MACE-MPA-0 (machine-learned potential) run on ordered Sn0.3125Ge0.625Si0.0625 (P3m1) finished: enthalpy of formation = 0.07 eV/atom
TPSS run on Ti (P6/mmm), +1% uniaxial strain along [0001] (remark: doubtful: the average over energy may be far from the value at the Fermi level itself, and can even change the other way) finished: electronic density of states near the Fermi level (within about 0.2 eV) = 0.973 states/eV per atom
TPSS run on MgAl (C2/m) (remark: doubtful) finished: average vF = 10.27 10⁵ m/s
GGA-PBEsol run on TiNi5Cu2 (I4/mmm), (001) in-plane biaxial strain of -1.6% finished: E_strain = 3.837 meV atom⁻¹, mean biaxial stress (tension positive) = -3.389 GPa
r2SCAN+SOC run on Ca8Pd5AuZn2 (Fmm2), ordered Fmm2 structure with 17% unlike-atom pairs (remark: doubtful: it includes the strain energy of another functional's geometry) finished: configurational energy relative to the ordered Fmm2 structure containing 33% unlike pairs = -0.787 meV atom⁻¹
r²SCAN run on V6MnCo (Cmmm), ordered variant in P4/mmm finished: theoretical Eg = 0.00 eV
GGA-PBEsol run on Rh8Ge (I4/mmm) finished: elastic constant C33 = 389.1 GPa, elastic constant C44 = 141.1 GPa, VRH Poisson's ratio = 0.330, vL (polycrystal) = 5.839 km/s, transverse wave speed cT in a polycrystalline solid = 2.940 km/s, Debye temperature derived from elastic moduli = 411.4 K
MACE-MPA-0 (machine-learned potential) run on Ir3Si4 (R-3m) finished: isotropic shear modulus μ (Hill approximation) = 56.90 GPa, E_VRH = 155.9 GPa, elastic constant C11 = 232.3 GPa, elastic constant C12 = 181.7 GPa, elastic constant C13 = 147.1 GPa, elastic constant C33 = 414.5 GPa